## TlLaI in P-3m1, 2D form, thickness 1 layer
r2SCAN+rVV10+SOC results
remark: doubtful: it includes the strain energy of another functional's geometry
formation energy from the elements: -1.2 eV atom⁻¹

## Au3Ag2In in P-6m2, (11-20) surface, 5.9 Å film
HSE06 results
remark: doubtful: it includes the strain energy of another functional's geometry
γ_surf: 0.7 J/m^2

## Al6Co5Fe in Cmmm
r2SCAN+rVV10 results
average DOS within approximately ±0.4 eV of the Fermi level: 0.274 states/eV per atom

## lithium sulfide(11-20) in P6_3/mmc, 9.7 Å thick film
LDA results
VBM depth below vacuum: 5.2 eV